MnSiO3 (space group R-3) was studied in LDA+U, where its electron effective mass equals 0.40 electron masses.

Al5BN6 (space group P3m1) (at 2.5 GPa) was studied in r²SCAN+rVV10, where its electron effective mass equals 0.37 electron masses.